DFT results

Within ωB97X-D3(BJ), the activated complex through which GeH<sub>4</sub> and Al(C<sub>2</sub>H<sub>5</sub>)<sub>3</sub> exchange ligands in the gas phase to form GeH<sub>3</sub>CH<sub>2</sub>CH<sub>3</sub> and AlH(C<sub>2</sub>H<sub>5</sub>)<sub>2</sub> (reaction path with 2S+1 = 1) is found to have a r_Ge–H (breaking bond) of 1.82 Å, a Ge-H Mayer bond order (breaking bond) of 0.36, a r_Al–C (breaking bond) of 2.13 Å, an Al-C Mayer bond order (breaking bond) of 0.60, an incipient Ge–C bond distance of 2.34 Å and a BO_Mayer(Ge–C) of the forming bond of 0.46.

the transition state in the aqueous oxidation of the Ge-H bond of Ge(SiH3)3-H (a cluster model of SiGe) by H2O2 with HF (3 further explicit waters, etchant at 1 mol/L, its parts already together, one-step oxidation; at this point: Ge-O forms, H-O forms, Ge-H breaks, O-O breaks and H transfer) was studied in B3LYP-D4/C-PCM, where its germanium–hydrogen separation along the bond to the leaving group equals 1.650 Å, its imaginary-mode frequency ν<sub>i</sub> (magnitude) equals 937 cm-1, its Ge···O distance for the bond being formed equals 2.978 Å and its bond angle between the attacking and departing groups equals 10 deg.